DFT results

InGaZnO$_{4}$ quenched into the amorphous state at 270 K ps⁻¹, O atom (bonded to 1 In, 1 Ga and 2 Zn; 3.23 Å from the defect) at interstitial H (charge +1; as a hydroxyl; nearest metals In at 2.4 Å, In at 2.6 Å, Zn at 2.8 Å, Zn at 2.8 Å and Ga at 2.8 Å) by HSE06 on r2SCAN geometries (remark: such values missed their lab check; a learned potential made the glass) => ¹⁷O C_Q -2.67 MHz